Formula & Symmetry & Method & Result \\
\hline
Zr5Si3O & P63/mcm & DFT (r2SCAN) & room-temperature resistivity 52.6 micro-ohm cm \\
Lu2OSI2 & P21/m & r²SCAN+D4 & calculated band gap 3.12 eV \\
BaHS(BH4) & Cm & r²SCAN+rVV10 & mean atomic volume 13.4 Å³/atom \\
Li2CaSi & Pmmn & DFT (r2SCAN) & mean atomic volume 20.8 Å³/atom \\
RhCdSb & F-43m & DFT (PBEsol) & net spin moment 0.00 μB per atom \\
delafossite CuScO2 & R-3m & DD-r²SCANH with spin-orbit coupling & minimum direct energy gap less the fundamental gap with the dielectric-dependent hybrid DD-r²SCANH 0.04 eV \\
K3AsI & P63/mmc & r²SCAN+rVV10 & mean atomic volume 40.6 Å³/atom \\
Ba3YSb2O9 & Immm & a learned potential, harmonic, on a structure that the potential relaxed and DFT didn't & minimum optical mode frequency at Γ from a machine-learning force field (MLFF, imaginary modes negative) -30 cm⁻¹; highest zone-centre mode wavenumber from an ML force field neglecting LO/TO splitting 771 cm⁻¹; lowest cell-doubling zone-boundary phonon frequency (MLIP, imaginary modes shown as negative) -79 cm⁻¹; imaginary soft-mode frequency from an ML potential (most negative value, 0 if none) -79 cm⁻¹; highest phonon frequency from a machine-learned interatomic potential 773 cm⁻¹ \\